BLYP run on monoclinic Mo₃ZrN₄ [P2/m] finished: formation energy = -0.79 eV/atom
RPBE run on tetragonal SnCdS₂ [P4/nmm] (remark: doubtful: it includes the strain energy of another functional's geometry) finished: formation energy = -0.32 eV/atom
DFT-PBE run on tetragonal ordered Ge₀.₅Si₀.₅O₂ [P4̄2₁m] finished: formation energy = -2.09 eV/atom
DFT-PBEsol run on monoclinic ZrHfN [Pm] finished: formation energy = -1.41 eV/atom
PBE+D3(BJ) run on monoclinic LiAsI₄ [C2/m] finished: formation energy = -0.84 eV/atom
DFT-PBEsol run on monoclinic ordered Ga₀.₃₇₅Al₀.₆₂₅N [Cm] finished: formation energy = -1.18 eV/atom
DFT-PBE run on monoclinic GaSc₃YN₅ [Cm] (remark: doubtful: it includes the strain energy of another functional's geometry) finished: formation energy = -1.41 eV/atom
DFT-PBEsol run on AlVC2 [P63mc] finished: formation energy = 0.16 eV/atom
RPBE run on monoclinic TiSi₂O₆ [C2] finished: formation energy = -2.72 eV/atom
RPBE run on cubic SnZrSr₂O₆ [Fm3̄m] (remark: doubtful: it includes the strain energy of another functional's geometry) finished: formation energy = -2.59 eV/atom
PBE+D4 run on monoclinic ZnCd₂CaO₄ [Pm] (remark: doubtful: it includes the strain energy of another functional's geometry) finished: formation energy = -1.60 eV/atom
DFT-PBEsol run on orthorhombic NbVO₄ [Imm2] (remark: doubtful: it includes the strain energy of another functional's geometry) finished: formation energy = -2.44 eV/atom
revPBE run on hexagonal MoHfN₂ [P6̄m2] (remark: doubtful: it includes the strain energy of another functional's geometry) finished: formation energy = -0.85 eV/atom
vdW-DF2 run on LaBiLu2O6 [P-3m1] (remark: doubtful: it includes the strain energy of another functional's geometry) finished: formation energy = -3.20 eV/atom
revPBE run on orthorhombic AlAgLi₂N₂ [Pmn2₁] finished: formation energy = -0.39 eV/atom
DFT-PBEsol run on ZrTiN2 [P4/mmm] finished: formation energy = -1.88 eV/atom